compound, symmetry, system, theory, remark, electron affinity [eV], measured
barium acetylide (BaC2), No. 15, "(010) surface, 4.7-Å-thick slab", PBEsol, -, 1.6, -
BaAgF5, P-1, "(100) surface, 8.3 Å film", AM05, -, 5.6, -
Bi2ClS4Sc(010) slab, No. 12, 9.8-Å-thick slab, r2SCAN+D3(BJ)-ATM, -, 4.8, -
Hf2S4Se2Zr, No. 8, "2D slab, 1-layer slab", HSE06+D3, -, 4.9, -
titania (TiO2), No. 62, "(001) surface, 4.5-Å-thick slab", WC, -, 4.2, "TiO2 (rutile, P42/mnm): electron affinity 4 eV"
PtS3SeSn, No. 8, "2D slab, 2-layer slab", LDA, doubtful, 5.1, -
AlRbS2(110) slab, No. 40, 5.2-Å-thick slab, N12, -, 2.2, -
Ga2MgN4Si(100) slab, No. 121, 9.1-Å-thick slab, PBEsol+D3(BJ), -, 5.6, -
MoO2Rb2S2(001) slab, No. 15, 12.7-Å-thick slab, HSE06, -, 2.9, -
InAsS3, -, "P substituting for As in a sheet, 1 in 4", HSEsol, -, 4.7, -
SSb4Te5, No. 12, "2D slab, 2-layer slab", PBEsol+D3(BJ), -, 4.3, -
Cl6KRb2Rh(10-10) slab, No. 164, 12.1-Å-thick slab, mTASK, -, 2.6, -
Sc4STe5, C2/m, "(010) surface, 7.8 Å film", HSE03, -, 4.4, -
AgK2Se4V(100) slab, No. 70, 7.3-Å-thick slab, HSE06, doubtful, 4.3, -
MgPb3S4(11-20) slab, No. 166, 8.1-Å-thick slab, r2SCAN, -, 3.0, -
alpha-silver metavanadate(001) slab, -, 10.6-Å-thick slab, rMS-RPBEl, -, 4.5, -